DFT results

formula & symmetry & method & remark & result \\
\hline
In$_5$Sr$_3$ & Cmcm & r2SCAN with spin–orbit coupling & The undoped crystal's own electrons and holes change the coefficient by 10 μV/K or more up to 10²¹ per cm³ at 300 K, up to 10²¹ at 600 K and up to 10²¹ at 900 K, and the second set's often at heavier doping and lower temperature too. Those values hang on the overlap, and on giving electrons and holes the same relaxation time. r2SCAN can close a real gap. HSE06 gives these bands no gap & undoped a-axis Seebeck coefficient at 300 K 2 μV/K; undoped thermopower at 600 K with ∇T along b 6 μV/K \\
ZrS2 & P63mc & r2SCAN with spin–orbit coupling & The undoped crystal's own electrons and holes change the coefficient by 10 μV/K or more up to 10¹⁸ per cm³ at 900 K, and the second set's often at heavier doping and lower temperature too. Those values hang on the gap, and on giving electrons and holes the same relaxation time. r2SCAN usually makes a gap too narrow. HSE06 gives these bands a gap of 1.77 eV & thermoelectric power of the undoped crystal at 600 K -126 μV/K \\
Cu2AuSbS4 & I-42m & HSE06 with spin–orbit coupling & - & undoped a-axis Seebeck coefficient at 300 K -373 μV/K; undoped a-axis Seebeck coefficient at 600 K -167 μV/K; undoped a-axis Seebeck coefficient at 900 K -95 μV/K; undoped c-axis Seebeck coefficient at 300 K -362 μV/K; undoped c-axis Seebeck coefficient at 600 K -184 μV/K; undoped c-axis Seebeck coefficient at 900 K -97 μV/K \\
BaInGeF & P4/nmm & HSE06 with spin–orbit coupling & - & thermoelectric power of the undoped crystal at 300 K -3 μV/K \\
RbAuCl4 & C2/c & r2SCAN with spin–orbit coupling & The holes are so heavy that they may hop rather than move in bands, which the calculation assumes & thermoelectric power of the undoped crystal at 900 K -49 μV/K \\
IrSF & P3m1 & HSE06 with spin–orbit coupling & - & thermoelectric power of the undoped crystal at 900 K 38 μV/K \\
arsenic triselenide & P-1 & HSE06 with spin–orbit coupling & - & thermoelectric power of the undoped crystal at 900 K -170 μV/K \\
AuCoS$_2$ & P6$_3$/mmc & r2SCAN with spin–orbit coupling & The undoped crystal's own electrons and holes change the coefficient by 10 μV/K or more up to 10¹⁹ per cm³ at 600 K and up to 10²⁰ at 900 K, and the second set's often at heavier doping and lower temperature too. Those values, of which some even have their sign reversed, hang on the gap, and on giving electrons and holes the same relaxation time. r2SCAN usually makes a gap too narrow. HSE06 gives these bands a gap of 1.17 eV & undoped c-axis Seebeck coefficient at 600 K -108 μV/K; undoped c-axis Seebeck coefficient at 900 K -116 μV/K \\
Sr$_2$Sb$_2$O$_2$Te$_3$ & C2/m & r2SCAN with spin–orbit coupling & The undoped crystal's own electrons and holes change the coefficient by 10 μV/K or more up to 10¹⁹ per cm³ at 600 K and up to 10¹⁹ at 900 K, and the second set's often at heavier doping and lower temperature too. Those values hang on the gap, and on giving electrons and holes the same relaxation time. r2SCAN usually makes a gap too narrow. HSE06 gives these bands a gap of 0.53 eV & intrinsic Seebeck coefficient along the second most conductive axis at 900 K 37 μV/K \\
Pr2Ti2O5S2 & I4/mmm & HSE06 hybrid DFT & - & thermoelectric power of the undoped crystal at 900 K 60 μV/K \\
PdBaTe & I4$_1$md & r2SCAN with spin–orbit coupling & The undoped crystal's own electrons and holes change the coefficient by 10 μV/K or more up to 10¹⁸ per cm³ at 600 K and up to 10¹⁹ at 900 K, and the second set's often at heavier doping and lower temperature too. Those values hang on the gap, and on giving electrons and holes the same relaxation time. r2SCAN usually makes a gap too narrow. HSE06 gives these bands a gap of 1.08 eV & undoped a-axis Seebeck coefficient at 300 K -630 μV/K \\
CuKS & Pnma & r2SCAN with spin–orbit coupling & - & undoped a-axis Seebeck coefficient at 900 K -1140 μV/K; undoped thermopower at 900 K with ∇T along b -173 μV/K; undoped c-axis Seebeck coefficient at 900 K -1128 μV/K \\
ruthenium sesquisilicide & Pbcn & r2SCAN with spin–orbit coupling & The undoped crystal's own electrons and holes change the coefficient by 10 μV/K or more up to 10¹⁸ per cm³ at 900 K, and the second set's often at heavier doping and lower temperature too. Those values hang on the gap, and on giving electrons and holes the same relaxation time. HSE06 gives these bands a gap of 1.08 eV & undoped c-axis Seebeck coefficient at 300 K -87 μV/K \\
Pt$_4$Ti$_3$Sb$_4$ & I-42m & HSE06 with spin–orbit coupling & - & thermoelectric power of the undoped crystal at 600 K 174 μV/K; thermoelectric power of the undoped crystal at 900 K 108 μV/K \\
Sn$_2$Al$_2$Sr$_3$ & Immm & HSE06 with spin–orbit coupling & - & undoped thermopower at 300 K with ∇T along b 8 μV/K \\
ScSbTe$_3$ & Pnma & r2SCAN with spin–orbit coupling & The undoped crystal's own electrons and holes change the coefficient by 10 μV/K or more up to 10¹⁸ per cm³ at 600 K and up to 10¹⁹ at 900 K, and the second set's often at heavier doping and lower temperature too. Those values hang on the gap, and on giving electrons and holes the same relaxation time. r2SCAN usually makes a gap too narrow. HSE06 gives these bands a gap of 0.95 eV & undoped c-axis Seebeck coefficient at 300 K -150 μV/K \\
HfAlCuS$_4$ & Imma & HSE06 with spin–orbit coupling & - & undoped a-axis Seebeck coefficient at 600 K -480 μV/K; undoped a-axis Seebeck coefficient at 900 K -314 μV/K; undoped thermopower at 600 K with ∇T along b -307 μV/K; undoped thermopower at 900 K with ∇T along b -196 μV/K; undoped c-axis Seebeck coefficient at 600 K 9 μV/K; undoped c-axis Seebeck coefficient at 900 K 89 μV/K \\
Bi$_4$GeTe$_7$ & P-3m1 & HSE06 with spin–orbit coupling & - & thermoelectric power of the undoped crystal at 600 K 17 μV/K; thermoelectric power of the undoped crystal at 900 K 10 μV/K \\
bismuth telluride & P-3m1 & r2SCAN with spin–orbit coupling & The undoped crystal's own electrons and holes change the coefficient by 10 μV/K or more up to 10¹⁹ per cm³ at 300 K, up to 10²⁰ at 600 K and up to 10²⁰ at 900 K, and the second set's often at heavier doping and lower temperature too. Those values, of which some even have their sign reversed, hang on the gap, and on giving electrons and holes the same relaxation time. r2SCAN usually makes a gap too narrow. HSE06 gives these bands a gap of 0.11 eV & thermoelectric power of the undoped crystal at 900 K -24 μV/K \\
NiMoP$_2$ & P6$_3$/mmc & HSE06 with spin–orbit coupling & - & thermoelectric power of the undoped crystal at 900 K -3 μV/K \\
BaB$_2$Se$_6$ & Cmce & r2SCAN with spin–orbit coupling & - & undoped a-axis Seebeck coefficient at 900 K 511 μV/K; undoped thermopower at 900 K with ∇T along b -384 μV/K \\
bismuth tungstate & P4$_2$/mnm & HSE06 with spin–orbit coupling & - & thermoelectric power of the undoped crystal at 900 K 10 μV/K \\
BiLaS$_3$ & P2$_1$/m & HSE06 with spin–orbit coupling & - & thermoelectric power of the undoped crystal at 600 K -478 μV/K \\
In$_2$ZnAg$_2$S$_5$ & Cm & HSE06 with spin–orbit coupling & - & thermoelectric power of the undoped crystal at 600 K -656 μV/K \\